Computed values

Formula, Space group, Case, Theory, Result
zinc-blende ClCu, -, (110) surface, r²SCAN, ionization potential 5.3 eV
Ga2N, I-42d, -, r²SCAN, cell volume per atom 14 Å^3/atom
CsFeSiO4, P63, -, HSE06, computed E_gap 4.6 eV
La2Te3, I-42d, -, r²SCAN+rVV10, total magnetic moment per atom 0.0 μB/atom